Calculated properties

When interstitial platinum (Pt<sub>i</sub>) in 4H-carborundum (4H polytype, charge -1, spin 1/2, about C1 symmetry, nucleus: Si with 4 C at 1.79 to 1.90 Å, 2.75 Å from the atom with the most spin) is calculated with PBEsol on HSE06 geometries, the net spin on the atom (in its Voronoi cell) is 0.041 electrons.
We ran LAK on r2SCAN geometries on a Zn atom (with a share of the trapped electrons; neighbours O at 1.95, 2.15 and 2.17 Å; nearest metal Zn at 2.40 Å; 1.77 Å from the defect) at an O vacancy holding one H (charge -1; as H on metal; the missing O was bonded to 4 Zn; nearest metals Zn at 1.6 Å, Zn at 1.8 Å, Zn at 1.8 Å, Zn at 2.3 Å and Zn at 3.1 Å) in amorphous In-Ga-Zn-O (In:Ga:Zn = 1:3:6) (remark: such values missed their lab check; a learned potential made the glass; metals trap two of the electrons, and in HSE06 such forms are almost never as stable as charge +1) and found that its quadrupole coupling C_Q of ⁶⁷Zn is -22.1 MHz and its field-gradient asymmetry η is 0.72.
We ran HISS on a pair made of magnesium at the hafnium position and titanium at the hafnium position (MgHf–TiHf) in m-hafnium dioxide (μ<sub>tot</sub>(q = -1) = 1 μB, μ<sub>tot</sub>(q = -2) = 0 μB) (remark: one charge is never the lowest (negative U)) and found that its mass-weighted displacement ΔQ between the charge states (-1/-2) is 3.31 amu^½ Å and its largest displacement of an atom between the charge states (-1/-2) is 0.18 Å.
We ran RPBE//rev-vdW-DF2 on the reaction Ir(hfac)* + H* → Ir* + Hhfac* on Ir(111) (Hhfac: hexafluoroacetylacetone (enol), hfac: hexafluoroacetylacetonate) (remark: this method puts whole depositions too far uphill) and found that its reaction energy (each species adsorbed separately) is 1.83 eV.
When the etch step (*N)2(*NH)SiF + HF(g) → (*N)(*NH)SiF2 + *NH (HF breaking the Si-N back bond (to *N)) on β-Si3N4(0001) with 6.0 NH2 and 6.0 NH per nm² (1.50 nm² cell) is calculated with transition-state theory on rev-vdW-DF2//r2SCAN+rVV10 (remark: r2SCAN+rVV10 missed its lab check on barriers), the log10 of the rate of crossing the barrier in s⁻¹ (from the gas at 1 Torr, per free site, 250 °C) is -4.4, the log10 of the rate of crossing the barrier in s⁻¹ (from the gas at 1 Torr, per free site, 600 °C) is -1.9, the log10 of the rate constant of crossing the barrier in s⁻¹ (from the adsorbed state, 25 °C) is -11.2, the log10 of the rate constant of crossing the barrier in s⁻¹ (from the adsorbed state, 250 °C) is -1.2 and the log10 of the rate constant of crossing the barrier in s⁻¹ (from the adsorbed state, 600 °C) is 4.1.
When CHCHCCHC adsorbed on Si-terminated HfSi(210) (axes b < c < a) is calculated with rev-vdW-DF2, the net Bader charge on the adsorbate is -2.94 e, the work function change on adsorption (one adsorbate per 1.07 nm²) is -0.29 eV and the highest harmonic wavenumber of the adsorbate is 3021 cm-1.
When a pair made of phosphorus at the silicon position and interstitial hydrogen (P<sub>Si</sub>–H<sub>i</sub>) in alpha-quartz silicon dioxide [P3<sub>2</sub>21] (N↑ − N↓ equivalent to 1 μB at q = +1 and 0 μB at q = 0, higher-lying local minimum at q = 0) is calculated with r²SCAN (remark: it has rearranged away from the named sites; one charge is never the lowest (negative U); such energies were too low in their lab check), the vertical emission energy if radiative (electron capture at charge +1) is 2.65 eV, the vertical photoionization energy (electron release from charge 0) is 6.30 eV, the vertical emission energy if radiative (hole capture at charge 0) is 0.31 eV and the vertical photoionization energy (hole release from charge +1) is 3.96 eV.
We ran PBEsol on HSE06 geometries on a pair made of antisite silicon on the hafnium sublattice and interstitial hydrogen (Si<sub>Hf</sub>–H<sub>i</sub>) in zircon-type hafnium orthosilicate (0 charge state, S = 1/2, symmetry close to C1) (remark: this charge is never the stable one) and found that its net spin on all the H atoms is 0.10 electrons, its net spin on all the Hf atoms is 0.01 electrons, its net spin on all the O atoms is 0.35 electrons and its net spin on all the Si atoms is 0.55 electrons.
When an In atom (bonded to 6 O; 2.65 Å from the defect) at interstitial H (charge +1; as a hydroxyl; nearest metals Ga at 2.5 Å, In at 2.7 Å, In at 2.7 Å, Ga at 2.8 Å and In at 3.1 Å) in amorphous In-Ga-O with In:Ga = 1:1 is calculated with HSE06 on r2SCAN geometries (remark: such values missed their lab check, which had only other elements; a learned potential made the glass), the quadrupole coupling C_Q of ¹¹⁵In is 210 MHz.
We ran PBEsol ΔSCF on HSE06 geometries on a C atom (bonded to 1 H at 1.10 Å and 3 Si at 1.85 to 1.88 Å; bonded to the added H; 2.2 Å into the 4H-SiC from the interface) at a Si vacancy with added 2 H (charge -2; 2.2 Å into the 4H-SiC from the interface) in a stack of SiO<sub>2</sub>/4H-SiC(11-20) stack (remark: atoms' shifts narrowly missed their lab check; one small model of the interface) and found that its core-level C 1s binding-energy shift (relative to the mean line inside the 4H-SiC without the defect) is -1.02 eV, its initial-state part of the C 1s shift (relative to the mean line inside the 4H-SiC without the defect) is -1.35 eV and its final-state (screening) part of the C 1s shift (relative to the mean line inside the 4H-SiC without the defect) is 0.33 eV.
When a Si vacancy with added 2 H near the interface of HfO<sub>2</sub> on Si(001) (3.1 Å below the upper HfO<sub>2</sub>/Si(001) interface (interface 1), in the Si) is calculated with HSE (remark: one site in one model; includes a wider rearrangement of the stack; not checked against measurements), the binding energy (positive if bound) relative to 2 free H atoms (charge 0 before and after) is 5.80 eV.
When the elementary step *Mo(N(CH<sub>3</sub>)<sub>2</sub>)3 → *Mo(N(CH<sub>3</sub>)<sub>2</sub>)2 + *N(CH<sub>3</sub>)<sub>2</sub> over the Si-terminated Mo<sub>5</sub>Si<sub>3</sub> (110) facet is calculated with r2SCAN+rVV10//rev-vdW-DF2 (remark: the same calculation in rev-vdW-DF2 missed its lab check), the activation barrier from the adsorbed reactant is 0.02 eV.
We ran HSE on chromium at the indium position (CrIn) in bixbyite indium sesquioxide [Ia-3] (defect charge +2, S = 1/2, In position (6 × O, d<sub>avg</sub> = 2.19 Å), ~C2 point symmetry) and found that its net spin on all the Cr atoms is 1.17 electrons, its net spin on all the In atoms is 0.02 electrons and its net spin on all the O atoms is -0.19 electrons.
We ran TASK on N on O's site near the interface of amorphous HfO2 on amorphous InGa3Zn2O8 (1.5 Å into the amorphous InGa3Zn2O8 from interface 1, at a site bonded to 2 Ga + 1 Hf) (remark: one site in one model; a metastable level in HSE06; the glass itself may hold the carrier; a nearby site is lower; a lower state of another sort isn't counted; includes a wider rearrangement of the stack; not converged with the cell's size; an unsure charge correction; the same calculation in HSE06 missed its lab check) and found that its transition level above valence band of amorphous InGa3Zn2O8 (+3/+2) is 2.55 eV.
When platinum at the germanium position (PtGe) in alpha-quartz germanium oxide [P3<sub>1</sub>21] is calculated with DD-RSH-CAM, the distance from the Pt atom to its nearest neighbour, O (charge -1) is 1.92 Å, the displacement of the Pt atom from the lattice site (charge -1) is 0.13 Å, the distance from the Pt atom to its nearest neighbour, O (charge -2) is 1.99 Å, the displacement of the Pt atom from the lattice site (charge -2) is 0.09 Å, the distance from the Pt atom to its nearest neighbour, O (charge -4) is 2.06 Å and the displacement of the Pt atom from the lattice site (charge -4) is 1.04 Å.
We ran GGA-PBEsol on the band of the O-H stretch of weakly hydrogen-bonded OH bonded to three La (2 modes per cell) at the reacting site after the step O-H* + MoO2Cl2 → O-MoO2Cl* + HCl on hydroxylated hexagonal La2O3(0001), with 10.0 OH per nm² (1.2 nm² cell) (remark: not checked against measurements; one of several forms of this termination; the product may have lower forms; rough, from few k-points) and found that its infrared intensity (per cell, summed over both in-plane directions) is 250 km/mol.
We ran r²SCAN on an H atom (neighbours Zn at 1.58 Å (which has 3 O), In at 1.95 Å (5 O); nearest O at 2.54 and 2.85 Å) at interstitial H (charge -1; as H on metal; nearest metals Zn at 1.6 Å, In at 1.9 Å, Zn at 2.4 Å, Zn at 3.1 Å and Zn at 3.4 Å) in amorphous In-Zn-O with In:Zn = 1:3 (remark: such values missed their lab check, which had only other elements; a learned potential made the glass; usually not the lowest form at this charge) and found that its quadrupole coupling C_Q of ²H is 0.088 MHz and its field-gradient asymmetry η is 0.14.
We ran r²SCAN on diffusion of the pair of substitutional S and a vacancy on Si sites along the coincidence interface of tetragonal WSi2(110) with Si-terminated 3C-SiC(111) (matched at 4:9 surface cells, rotated by 0.2°, SiC strained by -1.7% and -2.5%) (remark: this method missed its lab check; an idealized interface) and found that its migration barrier (along [-111]) is 2.23 eV, its migration barrier (in the plane, perpendicular to [-111]) is 2.23 eV, its migration barrier in the easiest direction minus the bulk's is 0.95 eV and its migration barrier in the easiest direction minus the bulk's, plus the segregation energy is -0.62 eV.
We ran ωB97M-V//ωB97X-D3(BJ) on the gas-phase ligand exchange Ta(N(CH3)2)5 + BH3 → TaH(N(CH3)2)4 + BH2N(CH3)2 (remark: not checked against measurements) and found that its reaction enthalpy at 298 K is -102.4 kJ/mol, its Gibbs energy of reaction at 100 °C and 1 bar is -116.4 kJ/mol, its Gibbs energy of reaction at 200 °C and 1 bar is -119.8 kJ/mol, its Gibbs energy of reaction at 300 °C and 1 bar is -123.0 kJ/mol and its Gibbs energy of reaction at 400 °C and 1 bar is -126.1 kJ/mol.
When an O atom (bonded to 1 In and 2 Ga; 3.26 Å from the defect) at an O vacancy (charge +2; the missing O was bonded to 1 In and 2 Ga; nearest metals Ga at 2.3 Å, Ga at 2.4 Å, In at 2.6 Å, Zn at 2.8 Å and Ga at 3.1 Å) in amorphous In-Ga-Zn oxide (In:Ga:Zn = 2:3:1) is calculated with r²SCAN (remark: such values missed their lab check; a learned potential made the glass; includes a lasting rearrangement of the glass), the quadrupole coupling C_Q of ¹⁷O is 4.18 MHz and the field-gradient asymmetry η is 0.58.
When an O atom (bonded to 2 In and 2 Ga; 2.84 Å from the defect) at an O vacancy holding one H (charge +1; as H on metal; the missing O was bonded to 1 In and 2 Ga; nearest metals Ga at 1.9 Å, In at 2.1 Å, Ga at 2.4 Å, Zn at 2.8 Å and In at 3.6 Å) in amorphous In-Ga-Zn-O (In:Ga:Zn = 1:2:1) is calculated with LAK on r2SCAN geometries (remark: such values missed their lab check; a learned potential made the glass), the quadrupole coupling C_Q of ¹⁷O is -2.18 MHz.
We ran r2SCAN+rVV10 on the etch step (*Ge)GeH3 + HF(g) → *GeH + GeH3F(g) (HF breaking the last Ge-Ge back bond) on Ge(111), with one H on each top Ge atom (1.25 nm² cell) and found that its change in the cell's outward dipole (at the transition state, from the surface before the step) is 0.17 e Å, its Hirshfeld charge of the reacting F atom (at the transition state) is -0.14 e, its Hirshfeld charge of the reacting H atom (at the transition state) is 0.06 e and its change in the cell's outward dipole (after the step, with any gaseous product gone, from the surface before the step) is -0.01 e Å.
We ran GGA-PBEsol on HfO<sub>2</sub> (polar orthorhombic, No. 29) doped with La and P on 3.12% and 3.12% of the cation sites respectively (stress-free boundary conditions, one quasirandom Hf<sub>30</sub>LaPO<sub>64</sub> simulation cell, whole-cell polarization switching that swaps polar and spacer layers) (remark: the same calculation in r2SCAN+rVV10 missed its lab check; another path to the same state is lower; real films switch at far lower fields) and found that its intrinsic coercive field from the path's steepest slope (forward) is 15.4 MV/cm and its intrinsic coercive field from the path's steepest slope (backward) is 14.3 MV/cm.
We ran HSE06 on r2SCAN geometries on an O atom (of a hydroxyl; neighbours Ga at 1.85 Å (which has 4 O), In at 2.15 Å (6 O); H at 0.974 Å; 0.97 Å from the defect) at interstitial H (charge +1; as a hydroxyl; nearest metals Ga at 2.4 Å, In at 2.6 Å, In at 2.7 Å, In at 3.0 Å and Ga at 3.1 Å) in amorphous In-Ga oxide (In:Ga = 1:2) (remark: such values missed their lab check; a learned potential made the glass; the sign means little, as η is near 1) and found that its quadrupole coupling C_Q of ¹⁷O is 7.23 MHz and its field-gradient asymmetry η is 0.90.
When an O atom (bonded to 2 In and 2 Zn; 2.05 Å from the defect) at an O vacancy (charge +2; the missing O was bonded to 4 Zn; nearest metals Zn at 1.9 Å, Zn at 2.2 Å, Zn at 2.4 Å, Zn at 2.7 Å and Zn at 2.9 Å) in amorphous In-Ga-Zn oxide (In:Ga:Zn = 1:1:2) is calculated with LAK on r2SCAN geometries (remark: such values missed their lab check; a learned potential made the glass), the quadrupole coupling C_Q of ¹⁷O is 1.28 MHz.
When the band of the skeletal bend at CH bonded to two C and Ru (mixed with the antisymmetric Ru-C stretch of CH bonded to two C and Ru; 2 modes per cell) at the reacting site after the step RuCp2 → Ru(C5H5)* + C5H5* on Cu(111) (clean) (simulation cell of 0.9 nm²) is calculated with r2SCAN+rVV10 (remark: such values missed their lab check in r2SCAN+rVV10; the product may have lower forms), the harmonic wavenumber (intensity-weighted mean) is 565 cm-1 and the harmonic wavenumber with D in place of H is 499 cm-1.
We ran HSE on a pair made of silver at the zinc position and interstitial lithium (Ag<sub>Zn</sub>–Li<sub>i</sub>) in ZnO (zinc(II) oxide) (charge +1, spin 1/2, about Cs symmetry, nucleus: O with 1 Li at 1.83 Å, 3 Zn at 1.98 to 2.03 Å and 1 Ag at 2.38 Å, 2.38 Å from the atom with the most spin, mean of 2 alike) and found that its net p spin on the atom (in its PAW sphere) is 0.070 electrons.
We ran r2SCAN+rVV10 on polar o-Hf<sub>0.5</sub>Zr<sub>0.5</sub>O<sub>2</sub> with 6.25% of the cations replaced by Tb and 1.56% of the O sites left vacant as compensation (stress-free, Hf<sub>15</sub>Zr<sub>15</sub>Tb<sub>2</sub>O<sub>63</sub> SQS supercell, one configuration) and found that its mean Born effective charge of Tb is 4.01 e, its mean Born effective charge of Hf is 5.22 e, its mean Born effective charge of Zr is 5.29 e and its mean Born effective charge of O is -2.63 e.
We ran PBEsol on r2SCAN geometries on V solute in HfN (hafnium mononitride) [Fm-3m] (rich limits from the elemental reference phases or the onset of spontaneous vacancy formation, neglecting secondary compound phases) (remark: not checked against measurements) and found that its equilibrium activation energy of diffusion as an interstitial, from its most stable site (Hf-rich) is 7.91 eV and its equilibrium activation energy of diffusion as an interstitial, from its most stable site (N-rich) is 9.81 eV.
We ran r2SCAN+rVV10 on a shorted capacitor of wurtzite Al0.86Sc0.14N (0001) between Rh(111) electrodes (8 cation planes thick, ordered alloy with zigzag chains of the rarer cation, fcc Rh strained to fit the film, abrupt single-domain model) (remark: not checked against measurements) and found that its out-of-plane electric field in the film (negative if it opposes the polarization) is 0.5 MV/cm.
We ran harmonic transition-state theory on r2SCAN+rVV10//rev-vdW-DF2 on the reaction MoCp2* → Mo(Cp)* + (Cp)* on Si-terminated Mo3Si(110) (remark: the same calculation in rev-vdW-DF2 missed its lab check on barriers; an adsorbate's ring lies on the surface, and has nearly left its metal) and found that its log10 of the forward rate constant in s⁻¹ (200 °C) is 10.3, its log10 of the forward rate constant in s⁻¹ (300 °C) is 10.8 and its log10 of the forward rate constant in s⁻¹ (400 °C) is 11.2.
We ran HSE on an O vacancy in the interfacial region between an amorphous Al<sub>2</sub>O<sub>3</sub> film and the ZnO(11-20) substrate (5.6 Å deep in ZnO, measured from interface 2, 4-fold coordinated by Zn) (remark: one site in one model) and found that its net spin moment (charge state 0) is 0.00 μB and its shortest distance across the vacancy, Zn-Zn (charge state 0) is 2.86 Å.